monoclinic FePdNi4(110) surface (#12), slab thickness = 9.6 Å
functional: HSE06
calculated band gap: 0.00 eV

monoclinic In5GaAs2Sb4 (#8)
functional: SG4
calculated gap between filled and empty levels: 0.000 eV

monoclinic In6PSb5 (#5)
functional: SevenNet-0+D3(BJ) (machine-learned potential)
remark: without LO-TO splitting
top optical phonon: 284 cm⁻¹

Ni4ZnAl3 (P4/mmm)
functional: r²SCAN+SOC
density of states within about 0.4 eV of the Fermi level: 0.466 states/eV per atom

tetragonal Ca4CuGa (#97), neutral O in an interstitial position (O_i), 24-atom host supercell
functional: HSE06
density of states within about 0.4 eV of the Fermi level: 0.629 states/eV per atom

trigonal ordered LiBa0.5Sr0.5Bi(11-20) surface (#164), slab thickness = 9.9 Å
functional: BEEF-vdW
ionization potential: 3.52 eV

cubic scandium(III) fluoride (#221), Pb incorporated on the Sc sublattice (PbSc), substituted fraction x = 1/8
functional: B1WC
calculated widest gap near the Fermi level: 3.463 eV
calculated gap between filled and empty levels: 0.965 eV
net spin moment of the cell: 0.999 μB
largest spin moment on one atom: 0.406 μB

orthorhombic Ti3Ni2Si3 (#63)
functional: r²SCAN+rVV10
density of states within about 0.4 eV of the Fermi level: 0.602 states/eV per atom

triclinic ordered Cs0.75Rb0.25BiH (#1)
functional: r2SCAN
energy of mixing from CsBiH and RbBiH in the C2/m structure: 2.888 meV/atom

monoclinic LiAgCu16 (#12)
functional: r2SCAN
energy of formation: 0.02 eV per atom

tetragonal Na4SnSe4(101) surface (#114), slab thickness = 10.8 Å
functional: PET-MAD-S 1.6 (machine-learned potential)
surface energy: 0.28 J/m²

tetragonal AuCu2In (#119), neutral Au-site vacancy (VAu), pure-element reservoirs, 36-atom supercell
functional: PBEsol
defect formation energy: 1.11 eV